DFT results

Task: estimate the r²SCAN result for Ga₅In₂Ag (P2₁/m).
Answer: avg. Bader vol. (Ag) 22.7 Å^3, avg. Bader vol. (In) 23.3 Å^3 and avg. Bader vol. (Ga) 18.8 Å^3

Task: estimate the r²SCAN+rVV10 result for SrYAgTe3 (P21/m).
Answer: avg. Bader vol. (Ag) 21.2 Å^3, avg. Bader vol. (Sr) 20.6 Å^3, avg. Bader vol. (Y) 16.2 Å^3 and avg. Bader vol. (Te) 43.4 Å^3

Task: estimate the r²SCAN result for CaAuCd (Pnma).
Answer: avg. Bader vol. (Ca) 14.5 Å^3, avg. Bader vol. (Au) 32.1 Å^3 and avg. Bader vol. (Cd) 24.0 Å^3

Task: estimate the r²SCAN result for Ti3Te3S (P21/m).
Answer: avg. Bader vol. (Ti) 11.1 Å^3, avg. Bader vol. (Te) 34.3 Å^3 and avg. Bader vol. (S) 21.6 Å^3

Q: What does r²SCAN give for Bi₅Rh₆Sr₃ (Pmmn)?
A: The avg. Bader vol. (Sr) is 19.0 Å^3, the avg. Bader vol. (Rh) is 22.5 Å^3 and the avg. Bader vol. (Bi) is 27.5 Å^3.

Task: estimate the r²SCAN+rVV10 result for YLiRb₂Cl₆ (P2₁/c).
Answer: avg. Bader vol. (Rb) 28.1 Å^3, avg. Bader vol. (Li) 3.6 Å^3, avg. Bader vol. (Y) 13.6 Å^3 and avg. Bader vol. (Cl) 32.5 Å^3

Task: estimate the r²SCAN result for K2LiInP2 (Cmce).
Answer: avg. Bader vol. (K) 22.8 Å^3, avg. Bader vol. (Li) 3.9 Å^3, avg. Bader vol. (In) 20.8 Å^3 and avg. Bader vol. (P) 39.6 Å^3

Task: estimate the r²SCAN+rVV10 result for ThAg₂Rb₂Te₄ (C2/m).
Answer: avg. Bader vol. (Rb) 29.1 Å^3, avg. Bader vol. (Ag) 22.4 Å^3, avg. Bader vol. (Th) 23.7 Å^3 and avg. Bader vol. (Te) 44.4 Å^3

Q: What does r²SCAN+rVV10 give for Pd₂BaP (I4₁/amd)?
A: The avg. Bader vol. (Ba) is 29.4 Å^3, the avg. Bader vol. (Pd) is 24.6 Å^3 and the avg. Bader vol. (P) is 23.5 Å^3.

Task: estimate the r²SCAN result for AlNiTi (Amm2).
Answer: avg. Bader vol. (Ti) 11.6 Å^3, avg. Bader vol. (Ni) 19.0 Å^3 and avg. Bader vol. (Al) 11.0 Å^3

Q: What does r²SCAN give for La3ZnAl2 (P-3m1)?
A: The avg. Bader vol. (La) is 25.6 Å^3, the avg. Bader vol. (Zn) is 26.1 Å^3 and the avg. Bader vol. (Al) is 30.9 Å^3.

Task: estimate the r²SCAN result for ordered Ba₀.₅Sr₀.₅Cu₅ (Pmmm).
Answer: avg. Bader vol. (Ba) 23.5 Å^3, avg. Bader vol. (Sr) 17.5 Å^3 and avg. Bader vol. (Cu) 15.3 Å^3

Q: What does r²SCAN give for Sc₆C₃S (P2₁/m)?
A: The avg. Bader vol. (Sc) is 12.5 Å^3, the avg. Bader vol. (C) is 19.3 Å^3 and the avg. Bader vol. (S) is 25.3 Å^3.

Task: estimate the r²SCAN result for SnNi₃Ca₂Ge (Pmma).
Answer: avg. Bader vol. (Ca) 14.7 Å^3, avg. Bader vol. (Ni) 16.2 Å^3, avg. Bader vol. (Sn) 27.0 Å^3 and avg. Bader vol. (Ge) 28.7 Å^3

Task: estimate the r²SCAN result for V₅Sr₃S₁₁ (C2/c).
Answer: avg. Bader vol. (Sr) 19.7 Å^3, avg. Bader vol. (V) 9.2 Å^3 and avg. Bader vol. (S) 25.6 Å^3

Q: What does r²SCAN give for K6CuF12 (R-3)?
A: The avg. Bader vol. (K) is 19.4 Å^3, the avg. Bader vol. (Cu) is 7.2 Å^3 and the avg. Bader vol. (F) is 16.5 Å^3.

Task: estimate the r²SCAN result for In₅CoTm (P4/mmm).
Answer: avg. Bader vol. (Tm) 16.9 Å^3, avg. Bader vol. (Co) 15.6 Å^3 and avg. Bader vol. (In) 23.8 Å^3

Q: What does r²SCAN give for Sc2Fe3Co (R-3m)?
A: The avg. Bader vol. (Sc) is 11.1 Å^3, the avg. Bader vol. (Fe) is 16.0 Å^3 and the avg. Bader vol. (Co) is 16.6 Å^3.

Q: What does r²SCAN+rVV10 give for C₁₃H₁₁BrN₂O (P1̄)?
A: The avg. Bader vol. (C) is 9.9 Å^3, the avg. Bader vol. (H) is 6.0 Å^3, the avg. Bader vol. (O) is 16.9 Å^3, the avg. Bader vol. (N) is 14.7 Å^3 and the avg. Bader vol. (Br) is 35.2 Å^3.

Task: estimate the r²SCAN result for Zn₁₁Gd₃ (Immm).
Answer: avg. Bader vol. (Gd) 18.3 Å^3 and avg. Bader vol. (Zn) 17.5 Å^3

Q: What does r²SCAN give for LaGe5 (Immm)?
A: The avg. Bader vol. (La) is 22.1 Å^3 and the avg. Bader vol. (Ge) is 21.0 Å^3.

Q: What does r²SCAN+rVV10 give for NiCa₃Sb₃ (C2/m)?
A: The avg. Bader vol. (Ca) is 14.9 Å^3, the avg. Bader vol. (Ni) is 18.3 Å^3 and the avg. Bader vol. (Sb) is 39.1 Å^3.

Task: estimate the r²SCAN+U result for Mn₃Ag₂Cl₈ (R3̄m).
Answer: avg. Bader vol. (Ag) 21.5 Å^3, avg. Bader vol. (Mn) 11.3 Å^3 and avg. Bader vol. (Cl) 28.2 Å^3

Task: estimate the r²SCAN result for SnVSb (Fddd).
Answer: avg. Bader vol. (V) 12.3 Å^3, avg. Bader vol. (Sn) 23.4 Å^3 and avg. Bader vol. (Sb) 25.2 Å^3